{"compound": "amorphous InGaZnO4 (cooled at 270 K/ps)", "system": "Zn atom (bonded to 5 O at 1.99 to 2.20 Å), defect-free, quenched sample 7", "method": "r²SCAN with semicore states", "remark": "such values missed their lab check; a learned potential made the glass", "zinc-67 quadrupolar coupling C_Q [MHz]": 22.5}